Calculated properties

Q: What does r2SCAN meta-GGA give for monoclinic Y$_{6}$Pt$_{2}$AsSe$_{3}$ (space group C2/m, #12)?
A: The theoretical electronic band gap is 0.00 eV.

Q: What does r2SCAN + spin-orbit coupling give for valence-band holes in hexagonal Y$_{3}$Rh$_{9}$Sn$_{3}$Si$_{2}$ (space group P$\bar{6}$2m, #189) (remark: The undoped crystal's own electrons and holes change the coefficient by 10 μV/K or more up to 10²¹ per cm³ at 300 K, up to 10²¹ at 600 K and up to 10²¹ at 900 K, and the second set's often at heavier doping and lower temperature too. Those values, of which some even have their sign reversed, hang on the overlap, and on giving electrons and holes the same relaxation time. HSE06 gives these bands no gap)?
A: The (S²σ/τ)_max at T = 300 K is 0.48 ×10¹⁰ W/(m K² s), the (S²σ/τ)_max at T = 600 K is 1.0 ×10¹⁰ W/(m K² s) and the (S²σ/τ)_max at T = 900 K is 0.65 ×10¹⁰ W/(m K² s).

Task: estimate the r2SCAN meta-GGA result for Sc2Ir2Zn (space group C2/c).
Answer: magnitude of the Ir quadrupole coupling constant 770 MHz and highest Ir NQR frequency 398 MHz

Task: estimate the r2SCAN+U+rVV10 shifted to the HSE06 gap result for trigonal Rb$_{2}$CuVCl$_{6}$ (space group P$\bar{3}$m1, #164).
Answer: photon energy at which the direct absorption coefficient reaches 10 μm⁻¹ 1.87 eV

Q: What does r2SCAN meta-GGA give for the 197Au Mössbauer spectrum of tetragonal NbNiAuAl (space group P4mm, #99)?
A: The Au Mössbauer ΔE$_{Q}$ is -0.73 mm/s, the V$_{zz}$(Au) is -6.91 ×10²¹ V/m² and the Au quadrupolar asymmetry parameter η$_{Q}$ is 0.00.

Task: estimate the r2SCAN+U+rVV10 result for monoclinic NiPdI$_{4}$ (space group C2/m, #12).
Answer: effective mass of electrons 0.50 mₑ

Q: What does r2SCAN+rVV10 give for K2NpSbTe4 (space group P2/m)?
A: The hull distance is 10 meV/atom.

Task: estimate the r2SCAN meta-GGA result for monoclinic NiPd$_{8}$Cu$_{2}$ (space group C2/m, #12).
Answer: mean Bader effective charge Q$_{B}$ of Ni 0.44 e, mean Bader effective charge Q$_{B}$ of Pd -0.12 e and mean Bader effective charge Q$_{B}$ of Cu 0.27 e

Q: What does r2SCAN with HSE06 band edges give for v$_\text{O}$ in monoclinic InNbO$_{4}$ (space group C2/m, #12) (atomic position 4i: 0.13, 0, 0.99)?
A: The ZPL energy for hole capture by the 0 charge state is 2.54 eV, the Franck–Condon shift for hole capture at charge 0 is 1.30 eV, the mean energy of the phonons coupled to hole capture by a centre of charge 0 is 40 meV, the lower bound on the Huang–Rhys factor S for hole capture in charge state 0 is 32.3, the ΔE$_{b}$ (classical, nonradiative hole capture, q = 0) is 0.30 eV and the photoluminescence peak energy for radiative recombination of a valence-band hole with the defect in charge state 0 is 1.24 eV.

Task: estimate the r2SCAN meta-GGA result for tetragonal NiPt$_{2}$ (space group I4/mmm, #139).
Answer: spectral width of the hyperbolic regime 0.00 eV

Task: estimate the r2SCAN meta-GGA result for the 193Ir Mössbauer spectrum of orthorhombic Ca$_{4}$IrGa$_{3}$ (space group Pmm2, #25).
Answer: Ir Mössbauer ΔE$_{Q}$ -2.77 mm/s, V$_{zz}$(Ir) -16.1 ×10²¹ V/m² and Ir quadrupolar asymmetry parameter η$_{Q}$ 0.87

Task: estimate the r2SCAN with HSE06 band edges result for N$_\text{O}$ in monoclinic SrGa$_{2}$Ge$_{2}$O$_{8}$ (space group P2$_{1}$/c, #14) (Wyckoff site 4e at 0.26, 0.63, 0.0, growth conditions giving the lowest defect formation energy) (remark: further charges may be stable).
Answer: E$_{form}$ at the VBM (q = +2) 0.53 eV